Formula; System; Functional; Remark; Indium-115 quadrupolar coupling C_Q [MHz]
amorphous InGaZnO4 (cooled at 3 K/ps); "In atom (bonded to 6 O; 2.45 Å from the defect) at interstitial H (charge -1; as a hydroxyl; nearest metals In at 2.5 Å, In at 2.5 Å, In at 2.7 Å, Zn at 2.8 Å and Zn at 2.8 Å)"; HSE06 on r²SCAN geometries; "such values missed their lab check, which had only other elements; a learned potential made the glass; it may ionize in a larger cell; metals trap two of the electrons, and in HSE06 such forms are almost never as stable as charge +1; includes a lasting rearrangement of the glass; the sign means little, as η is near 1"; 193